First-principles data

compound, case, functional, remark, result
amorphous SiO2 with 4.1 OH per nm², "C atom (bonded to H and 2 C; one of 4 alike) of intact adsorbed MgCp2, coverage 0.69 per nm²", PBEsol ΔSCF on r2SCAN+rVV10 geometries, "not checked against measurements; one small patch, and a learned potential made the glass; the surface is metastable, as it has a lower form; partly dissociated, with a bond stretched by over 18%", "C 1s core-level shift (CLS) referenced to the C atom with H, 2 C and Mg neighbors in an isolated MgCp2 molecule -0.92 eV"
bare β-Si3N4(0001), "C atom (bonded to 3 H and N; C-N 1.49 Å; one of 2 alike) of intact adsorbed ZrCp(NMe2)3, coverage 0.67 per nm²", PBEsol ΔSCF on r2SCAN+rVV10 geometries, "not checked against measurements; the surface is metastable, as it has a lower form; partly dissociated, with a bond stretched by over 18%", C 1s core-level shift relative to C bonded to 3 H and N in gas-phase ZrCp(NMe2)3 0.33 eV
monoclinic HfO2, "complex formed by Nb replacing Hf and C replacing O (Nb_Hf–C_O), charge -1, on the O site with 4 Hf at 2.14 to 2.25 Å, atom: C with 1 Nb at 1.92 Å and 3 Hf at 2.20 to 2.25 Å, part of the defect", HSE06 ΔSCF on r2SCAN geometries, such values missed their lab check, ΔEB(C 1s) relative to C_i (q = +4) -11.45 eV
"Ge(100)-(2×1) with two H atoms per dimer, one at each end", "C atom (in C6H18N3Ti; bonded to 3 H and N; one of 6 alike) of the adsorbed product of the step Ge-H* + Ti(NMe2)4 → Ge-Ti(NMe2)3* + HNMe2, coverage 0.78 per nm²", PBEsol ΔSCF on r2SCAN+rVV10 geometries, not checked against measurements; the product may have lower forms, "shift of the C 1s binding energy relative to C bonded to 3 H and N in gaseous Ti(NMe2)4, mean over 8 alike atoms 0.03 eV"
pristine AlN(10-10), "C atom (in C6H18HfN3; bonded to 3 H and N; C-N 1.46 Å) of the adsorbed product of the step Hf(NMe2)4 → Hf(NMe2)3* + NMe2*, coverage 1.08 per nm²", r2SCAN ΔSCF on r2SCAN+rVV10 geometries, not checked against measurements; the product may have lower forms, "core-level shift of C 1s, referenced to C bonded to 3 H and N in isolated Hf(NMe2)4, mean of 8 such atoms -0.58 eV; initial-state part of the C 1s shift relative to C bonded to 3 H and N in gaseous Hf(NMe2)4, a mean over 8 such atoms 0.61 eV; final-state relaxation contribution to the C 1s BE shift with respect to C bonded to 3 H and N in the gas-phase tetrakis(dimethylamido)hafnium molecule, averaged over 8 such atoms -1.19 eV"
hydroxylated bixbyite In2O3(111) surface with 3.4 bridging OH groups per nm², "C atom (in C2H6GaO; bonded to 2 H, C and Ga) of the adsorbed product of the step O-GaEt2* + H2O → O-GaEt(OH)* + C2H6 (earlier: GaEt3 binds at O-H and loses Et as C2H6), coverage 0.56 per nm²", HSE06 ΔSCF on r2SCAN+rVV10 geometries, not checked against measurements; the product may have lower forms, "core-level binding-energy shift of C 1s with respect to C bonded to 2 H, C and Ga in GaEt3 vapor -1.07 eV"
SiO2 on the polar faces of 4H-SiC, C atom (bonded to 1 C at 1.66 Å and 3 Si at 1.91 to 1.94 Å; bonded to the added C; 6.4 Å into the 4H-SiC from the interface at the Si face (0001) of 4H-SiC) at C on Si's site (charge 0; 5.8 Å into the 4H-SiC from the interface at the Si face (0001) of 4H-SiC) in a stack, PBEsol ΔSCF on HSE06 geometries, atoms' shifts narrowly missed their lab check; one small model of the interface, "C 1s BE shift vs. the same atom without the defect 0.63 eV; ΔEB^initial(C 1s) vs. the same atom without the defect 0.74 eV; C 1s chemical shift due to final-state effects, relative to the same atom in the defect-free system -0.11 eV"
"Si(100)-(2×1), with one Cl on each dimer atom", "C atom (bonded to 3 H and Al; one of 2 alike) of intact adsorbed AlHMe2, coverage 0.85 per nm²", PBEsol ΔSCF on r2SCAN+rVV10 geometries, "not checked against measurements; at best metastable, as a reacted form is lower", core-level C 1s binding-energy shift (relative to C bonded to 3 H and Al in gaseous AlHMe2) -1.57 eV
"Al2O3(0001) (α phase, clean surface)", "C atom (in C6H16NSi; bonded to 3 H and C; one of 4 alike) of the adsorbed product of the step SiH3* → SiH2* + H* (earlier: SiH3(NiPr2) dissociates at its bond to NiPr2), coverage 0.73 per nm²", HSE06 ΔSCF on r2SCAN+rVV10 geometries, not checked against measurements; the product may have lower forms, C 1s core-level shift with respect to C bound to 3 H and another C in gaseous SiH3(NiPr2) -1.20 eV
bare β-Ga2O3(010), "C atom (in CH3; bonded to 3 H, and to Ga of the surface) of reacted GaMe3 (split into C2H6Ga (on O) and CH3 (on Ga)), coverage 0.73 per nm²", r2SCAN ΔSCF on r2SCAN+rVV10 geometries, "not checked against measurements; the surface is metastable, as it has a lower form; other products may be lower", C 1s core-level shift relative to C bonded to 3 H and Ga in gas-phase GaMe3 -0.42 eV; carbon 1s initial-state core-level shift relative to C bonded to 3 H and Ga in gaseous GaMe3 0.79 eV; screening (final-state) component of the C 1s XPS shift relative to C bonded to 3 H and Ga in free Ga(CH3)3 molecules -1.21 eV
adsorbate-free Mo(110), "C atom (bonded to H and 2 C, and to 2 Mo of the surface; one of 2 alike) of intact adsorbed Ru(acac)3, coverage 0.65 per nm²", PBEsol ΔSCF on r2SCAN+rVV10 geometries, "not checked against measurements; partly dissociated, with a bond stretched by over 18%; at best metastable, as a reacted form is lower", EB(C 1s) + Φ(adsorbate-free surface) − EB(C 1s of C bonded to 4 H in gas-phase CH4) -1.60 eV